| crystal | space group | system | method | remark | result |
|---|---|---|---|---|---|
| amorphous indium gallium zinc oxide with an atomic ratio of In:Ga:Zn = 2:2:1 | - | In atom (bonded to 5 O; 3.03 Å from the defect) at interstitial H (charge -1; as H on metal; nearest metals Zn at 1.6 Å, In at 1.9 Å, In at 3.0 Å, Zn at 3.3 Å and Zn at 3.3 Å) | DFT (r2SCAN) | not checked against measurements; a learned potential made the glass; usually not the lowest form at this charge; includes a lasting rearrangement of the glass; without the cell's charged background, about 0.2 eV higher per unit of positive charge; with the core hole its sign may differ | ΔEB(In 1s, initial state) with respect to the pristine-film In average 0.00 eV; initial-state In 1s core-level shift (CLS) from the same atom's binding energy in the pristine structure 0.22 eV |
| the Al vacancy on Al-terminated D513 Ni2Al3(10-10) | - | ideal cut, lowest-energy termination | DFT (PBEsol) | the same calculation in r2SCAN missed its lab check on pure metals' adatoms | energy barrier to migration parallel to [010] 1.53 eV; effective diffusion barrier along [010], formation energy plus migration barrier, stoichiometric crystal at 300 °C 2.41 eV; migration energy barrier transverse to [010] 2.02 eV; E_f + Em, diffusion ⊥ [010], stoichiometric, 300 °C 2.89 eV |
| aqueous-phase B–O bond scission by OH⁻ in the borosilicate glass model cluster [B(OH)3-OSiH3]⁻ | - | 3 further explicit waters, etchant at 1 mol/L, dissociative path | LC-ωPBE-D3(BJ)/SMD//B3LYP-D4 | this method missed its lab check; continuum solvation is poor at so high a charge | largest free energy barrier at 25 °C measured from the reactants or any preceding minimum 68.3 kJ/mol; log10 k (Eyring, per bond, k in s⁻¹, 25 °C, 1 M etchant) 0.8 |
| MoO2I2 + Si2H6 → MoH(O)2I + SiH3SiH2I (gas-phase ligand exchange) | - | - | r2SCAN-D4//ωB97X-D3(BJ) | not checked against measurements | enthalpy of the singlet transition state relative to the separated reactants at 298 K 111.9 kJ/mol |
| the gas-phase reaction Cu(nacnac)(SMe2) → Cu(nacnac) + Me2S | - | nacnac: N,N'-dimethyl-2,4-pentanediiminato | PBE0-D3(BJ) | this method missed its lab check | ΔH_diss(298 K) of the bond 97.9 kJ/mol; ΔS(298 K, 1 bar) for the reaction 152 J/(mol K) |
| amorphous oxide of In and Ga in the atomic ratio 1:1 | - | O atom (neighbours Ga at 1.86 Å (which has 5 O), Ga at 1.86 Å (4 O), In at 2.26 Å (6 O), In at 2.53 Å (7 O)), defect-free, quenched sample 4, 1 eV broadening, energy scale calibrated to ZnO's measured peak | r2SCAN with half a core hole | such values missed their lab check; a learned potential made the glass | O K-edge absorption onset at a cross section of 0.25 Mb 532.50 eV; center of mass of the O K-edge XAS spectrum between 528 and 548 eV 539.08 eV; location of the 1st of 4 maxima in the O K-edge absorption cross-section 535.0 eV; O K-edge photoabsorption peak location (no. 2 of 4) 537.3 eV; energy position of peak 3 of 4 in the O K-edge absorption spectrum 541.2 eV; O K-edge NEXAFS peak position (4th of 4) 546.7 eV |
| α-cristobalite SiO2(101) at a single-silanol coverage of 4.9 groups/nm² | - | etch step (*NH)2(*O)SiF + H2O(g) → (*NH)2SiF(OH) + *OH (H2O breaking the Si-O back bond; NH in place of two of the site's O neighbours), 1.63 nm² cell | HSE06-D3(BJ)//r2SCAN+rVV10 | - | theoretical electronic gap of the starting thin slab model, counting surface states 6.77 eV; E_HOMO − E_vac of the slab before reaction -8.09 eV; slab LUMO energy vs. vacuum before the reaction step -1.32 eV; theoretical thin-slab band gap including surface states at the transition state 6.18 eV; theoretical band gap of the thin slab with adsorbed products, including surface states 6.52 eV |
| aluminum-doped wurtzite Zn0.67Mg0.33O (8.33% of the cation sites) with 4.17% compensating cation vacancies | - | stress-free, one quasi-random Zn26Mg16Al4O48 cell, single domain | DFT (r2SCAN) | not checked against measurements | stiffness tensor element c11 198 GPa; stiffness tensor element c12 111 GPa; stiffness tensor element c13 98 GPa; stiffness tensor element c33 156 GPa; stiffness tensor element c44 43 GPa |
| ScAg4 | I4/m | r2SCAN structure | r2SCAN+SOC + Boltzmann transport with a constant relaxation time | the same calculation in r2SCAN missed its lab check on Hall coefficients for a constant mean free path; a component's sign depends on the scattering that is assumed | ordinary low-field Hall coefficient RH for B ∥ a at 295 K (negative for electrons) 0.891 ×10⁻¹⁰ m³/C; RH (ordinary, B → 0, B ∥ c, T = 295 K, negative if electron-like) -0.950 ×10⁻¹⁰ m³/C; orientationally averaged weak-field ordinary Hall coefficient at 295 K 0.277 ×10⁻¹⁰ m³/C |
| an isolated pair of neutral Si and P atoms | - | lowest electronic state found, positive if the P end is positive | scalar-relativistic r2SCAN | - | permanent dipole moment (PDM) at R = 0.125 Å 0.59 D; permanent dipole moment (PDM) at R = 0.15 Å 0.61 D; permanent dipole moment (PDM) at R = 0.2 Å 0.66 D; permanent dipole moment (PDM) at R = 0.25 Å 0.67 D; permanent dipole moment (PDM) at R = 0.3 Å 0.36 D; permanent dipole moment (PDM) at R = 0.35 Å 0.27 D |
| thermal ALD of Al3Sc on Al/Sc-terminated Al3Sc(111) from Sc(Me-amd)Cp2, then AlH3(N(CH3)3) | - | doses: 10 Pa for 2 s then 100 Pa for 10 s, with 5 s purges, Me-amd: N,N'-dimethylacetamidinate | a mean-field microkinetic model on rev-vdW-DF2 (worse than guessing on published processes) | this model missed its lab check; the model has no sink for the precursor's carbon, so any that stays limits growth; saturation is unsure, as dense layers rebuild the surface; the cycles deposit an excess of the co-reactant's metal, with solid AlN favoured | net Al deposition per ALD cycle at 300 °C 1.2e+07 atoms/nm²; net Sc deposition per ALD cycle at 300 °C 0.089 atoms/nm² |
| the gas-phase dissociation Ti(SH)3 → Ti(SH)2 + SH | - | - | ωB97M-V//ωB97X-D3(BJ) | not checked against measurements | 0 K bond dissociation energy 3.27 eV |
| Sc3Ni2Si3 | Cmcm | r2SCAN structure, axes a < b < c | DFT (r2SCAN) | - | product of bulk resistivity and electron mean free path for current along a, with constant mean free path 23.1 ×10⁻¹⁶ Ω m²; ρ₀λ product along b (constant mean free path approximation) 24.3 ×10⁻¹⁶ Ω m²; resistivity–mean free path product for transport along c, constant-λ approximation 42.0 ×10⁻¹⁶ Ω m²; ρλ (constant λ, from direction-averaged σ) 27.7 ×10⁻¹⁶ Ω m² |
| amorphous HfO2 surface with an OH density of 6.7 nm⁻² | - | (cyclopentadienyl)tris(dimethylamido)hafnium adsorbed on a full inhibitor layer of isopropanol (bound by iPrOH + OH* → C3H7O* + H2O; 5.0 per nm²), less one molecule per cell,, 1.19 nm² cell | optB88-vdW//r2SCAN+rVV10 | not checked against measurements; one patch of a glass that a learned potential made | adsorption energy of the intact molecule, negative when bound -0.95 eV |
| isolated neutral Sn–Re atom pair | - | lowest electronic state found, classical scattering by the repulsive part of the potential, by centre-of-mass energy | scalar-relativistic Hartree-Fock | not checked against measurements | σMT(E = 100 eV) 5.78 Å²; σMT(E = 300 eV) 3.67 Å²; σMT(E = 1000 eV) 2.09 Å²; σMT(E = 3000 eV) 1.18 Å² |
| amorphous oxide of In and Ga in the atomic ratio 3:1 | - | O atom (bonded to 3 In and 1 Ga; 2.70 Å from the defect) at interstitial H (charge -1; as a hydroxyl; nearest metals In at 2.6 Å, Ga at 2.8 Å, Ga at 2.8 Å, In at 2.9 Å and Ga at 3.0 Å) | DFT (r2SCAN) | not checked against measurements; a learned potential made the glass; it may ionize in a larger cell; metals trap two of the electrons, and in HSE06 such forms are almost never as stable as charge +1; without the cell's charged background, about 0.2 eV higher per unit of positive charge; with the core hole its sign may differ | ΔEB(O 1s, initial state) with respect to the pristine-film O average 0.12 eV; initial-state O 1s core-level shift (CLS) from the same atom's binding energy in the pristine structure -0.31 eV |